Hf3ScC2Se2 [P3m1, no. 156]; r²SCAN; principal component of the electric field gradient at the scandium site: 0.53 ×10²¹ V/m²; EFG asymmetry parameter η at the Sc site: 0.00; Sc quadrupolar coupling magnitude: 2.80 MHz; max. NQR freq. (Sc): 0.601 MHz
La2FeAl3 [P63/mmc]; r²SCAN; magnetic moment per atom: 0.0 μ_B/atom